With PBEsol, we obtain for LiAg2 (P6/mmm) (remark: without LO-TO splitting) a highest optical phonon frequency at Γ of 241 cm-1.

With MACE-MPA-0 (machine-learned potential), we obtain for Sn2GeSiO8 (I-4) (remark: without LO-TO splitting) a highest optical phonon frequency at Γ of 822 cm-1.

Calculations on Bi2TiCrO8 (I-4) with PET-MAD-S 1.6 (machine-learned potential) (remark: without LO-TO splitting) yield a highest optical phonon frequency at Γ of 834 cm-1.

With SevenNet-l3i5+D3(BJ) (machine-learned potential), we obtain for the lanthanum scandium aluminum sulfide La2ScAlS6 (P4/mmm) (remark: without LO-TO splitting) a highest optical phonon frequency at Γ of 518 cm-1.

With GFN1-xTB (tight binding), we obtain for Ge7C (P3m1) (remark: without LO-TO splitting) a highest optical phonon frequency at Γ of 525 cm-1.

Calculations on Ca2Ti2MnO8 (C2/m) with PET-OMat-S (machine-learned potential) (remark: without LO-TO splitting) yield a highest optical phonon frequency at Γ of 659 cm-1.

Calculations on a sheet of PtSe2 (-0.75% biaxial strain in its plane) with GFN1-xTB (tight binding) (remark: without LO-TO splitting) yield a highest optical phonon frequency at Γ of 220 cm-1.

With PBEsol, we obtain for Zn2SSe (P3m1) (at 2 GPa) (remark: without LO-TO splitting) a highest optical phonon frequency at Γ of 314 cm-1.